Simulation summary

Compound  Method  Remark  Migration energy of the S–vacancy pair on Ru sites along [1-210] [eV]  Migration energy of the S–vacancy pair on Ru sites along [10-1-4] [eV]  Migration energy of the S interstitial or interstitialcy along [1-210] [eV]  Migration energy of the S interstitial or interstitialcy along [10-1-4] [eV]
S diffusion along the symmetric tilt grain boundary of hcp Ru with boundary plane (20-21) and tilt axis [1-210]  PBEsol  the same calculation in r2SCAN missed its lab check  1.79  3.58  1.26  3.47